{"formula": "BeCd4STe4", "sg": "Imm2", "xc": "GGA-PBEsol", "atomic volume [Å³ per atom]": 29.3}